First-principles data

* third intermediate in the aqueous cleavage of the Si-O bond of SiF3-OTi(OH)3 (a cluster model of a silicate of Ti) by OH⁻, 3 further explicit waters, etchant at 1 mol/L, associative path; at this point: adduct: ωB97M-V/SMD//B3LYP-D4 Si–O(leaving group) Wiberg bond index 0.49, intrinsic atomic orbital (IAO) charge on the Si center 1.92 e, IAO partial charge of the leaving oxygen atom -0.73 e